DFT results

[RPBE] GaCo₄Mn₂Ge (space group R3̄m, no. 166), (112̄0) facet, slab: large: RPBE ΔE_ads(*N) = -0.95 eV